{"compound": "Ga6AsP4Sb", "space_group": "#1", "method": "LDA", "remark": "doubtful: it includes the strain energy of another functional's geometry", "enthalpy of mixing ΔH_mix from the Cm end members Ga6P5Sb and Ga6As5Sb [meV atom⁻¹]": 0.364}
{"compound": "Ga6As3P2Sb", "space_group": "#8", "method": "GFN1-xTB (tight binding)", "enthalpy of mixing ΔH_mix from the Cm end members Ga6P5Sb and Ga6As5Sb [meV atom⁻¹]": -2.998}